We ran rMS-RPBEl on MgLaPtIn3 [Pmma, orthorhombic] (biaxial ε∥ = -3%, (001) plane) and found that its N(E) within ~0.4 eV of EF is 0.347 states/eV per atom.

We ran LDA on W2Se3I2Br2 [P1, triclinic] and found that its N(E) within ~0.4 eV of EF is 0.593 states/eV per atom.

We ran r2SCAN on ordered Ni4Zn2.5Hg0.5Ge [Cmmm, orthorhombic] (biaxial ε∥ = +0.8%, (001) plane) and found that its N(E) within ~0.4 eV of EF is 0.474 states/eV per atom, its strain energy is 0.181 meV per atom and its mean in-plane normal stress in the tension-positive convention is 0.485 GPa.

We ran SOGGA on TlCuSnTe3 [P2_1/m, monoclinic] and found that its N(E) within ~0.4 eV of EF is 0.297 states/eV per atom.

When Pd5AuCu8 [Amm2, orthorhombic] (10 GPa) is calculated with r2SCAN, the N(E) within ~0.4 eV of EF is 0.362 states/eV per atom.

When Li5MnPt6 [Immm, orthorhombic] (ferromagnetic) is calculated with r2SCAN, the N(E) within ~0.4 eV of EF is 0.396 states/eV per atom, the spin polarization near the Fermi level is 17.70 % and the largest atomic spin magnetic moment is 3.841 Bohr magnetons.

We ran LAK on Ge8SiC7 [P3m1, trigonal] (1 GPa) and found that its N(E) within ~0.4 eV of EF is 0.222 states/eV per atom.

We ran r2SCAN on Fe3B [Pnma, orthorhombic] and found that its N(E) within ~0.4 eV of EF is 0.551 states/eV per atom, its spin polarization near the Fermi level is -45.47 % and its largest atomic spin magnetic moment is 2.572 Bohr magnetons.

When C12H8Br2AuN4 [P-1] (at 10 GPa) is calculated with r2SCAN+D4 (remark: doubtful: the average over energy may be far from the value at the Fermi level itself, and can even change the other way), the N(E) within ~0.4 eV of EF is 0.101 states/eV per atom.

When ScZr3Cu4 [I4/mmm, tetragonal] (I4/mmm ordering, 42% unlike pairs) is calculated with r2SCAN, the N(E) within ~0.4 eV of EF is 1.073 states/eV per atom and the ΔE relative to the P4/mmm configuration is 5.909 meV per atom.

We ran HSE06 on Sr4Mg4Ga3Sn [Pm, monoclinic] and found that its N(E) within ~0.4 eV of EF is 0.458 states/eV per atom.

We ran rVV10 on ordered NbS0.5Se0.5Te [P3m1, trigonal] (biaxial ε∥ = -0.5%, (0001) plane) and found that its N(E) within ~0.4 eV of EF is 0.798 states/eV per atom, its strain energy is 0.575 meV per atom and its mean in-plane normal stress in the tension-positive convention is -0.756 GPa.